* HfSnSe2Te2 in P3m1: HSE06+D3(BJ) density of states within about 0.4 eV of the Fermi level 0.123 states/eV per atom
* W2Mo2SeTe7 in P3m1, +2% strain along [1-100], no Poisson relaxation: HSE06 computed band gap 0.62 eV
* tetragonal magnesium fluoride, -3% biaxial strain parallel to (001): PBEsol+D3 mean in-plane stress, positive in tension -6.270 GPa
* Mn4CoPd15 in P4/mmm: PBEsol density 10.94 g/cm³, mean distance to the nearest neighbour 2.707 Å, lattice constant a 3.845 Å, lattice constant c 19.25 Å, mean distance from the Pd site to its 12 nearest neighbours 2.720 Å
* WV2C in Cmcm, +3% uniaxial strain along [100], other dimensions held: PBEsol density of states within about 0.2 eV of the Fermi level 0.495 states/eV per atom, energy relative to the unstrained cell 14.55 meV/atom, uniaxial stress, positive in tension 14.00 GPa
* RbSrSb in P63/mmc: PBEsol volume 35.7 Å³/atom
* TaW2Cu in Fm-3m: HSE06 computed band gap 0.00 eV
* NaBaLaBr6 in P3, -1% biaxial strain in the (0001) plane: M08-HX computed smallest direct gap 7.292 eV